Computed values

compound & symmetry & system & functional & remark & result \\
\hline
tetragonal Sc₄PdGa₃ & #123 & - & GAM & doubtful: it includes the strain energy of another functional's geometry & E_f -0.65 eV per atom \\
tetragonal CsBr₂ & #139 & (1 1 0) surface, 3.4 Å slab & HISS+SOC & - & calculated band gap 3.77 eV \\
monoclinic CrPd₃Au₂ & #10 & substitutional cobalt on the palladium site (next to 6 Au, 2 Cr and 4 Pd), 1 out of 12 & LDA & - & DOS within ~0.4 eV of EF 0.926 states/eV per atom; spin polarisation of the electronic states near the Fermi level -13.45 %; total magnetization of the cell 1.897 Bohr magnetons; largest atomic spin magnetic moment 3.084 Bohr magnetons \\
tetragonal Zr₂TiZn₃ & #123 & (1 0 1) surface, 12.2 Å slab & LDA & - & workfunction 4.17 eV \\
rhombohedral K₂SrCr₂O₈ & #166 & neutral strontium monovacancy, pure-element reservoirs, 52-atom supercell & optB88-vdW & doubtful: it includes the strain energy of another functional's geometry & ΔEf 11.32 eV \\
NiCuF6 & R-3 & - & vdW-DF-cx & - & DOS within ~0.2 eV of EF 1.042 states/eV per atom; largest atomic spin magnetic moment 0.000 Bohr magnetons \\
trigonal Pt₇Pd₂ & #162 & (0001) surface, 6.8 Å slab & r²SCAN & - & DOS within ~0.2 eV of EF 2.274 states/eV per atom \\
AuCu5 & Cmmm & (100) surface, 11.0 Å film & mBEEF & - & DOS within ~0.2 eV of EF 0.294 states/eV per atom \\
SrAuBiSe3 & P21/m & (110) surface, 10.8 Å film & HISS & - & electron affinity (EA) 3.96 eV \\
Ti₅MoMn₆ & - & thin (001)-oriented layer, film thickness ~12 Å, {110}-oriented with respect to the parent cubic axes, Nb in place of the outermost Ti & PBEsol & - & magnetization M 0.26 μB per atom \\
trigonal ZrMoS₂Te₂ & #156 & - & r²SCAN+rVV10 & - & length of lattice vector a 3.545 angstrom; unit-cell edge length c 13.21 angstrom \\
tetragonal Y₂Ni₄GeAs₃ & #115 & - & r²SCAN & - & DOS within ~0.4 eV of EF 0.459 states/eV per atom \\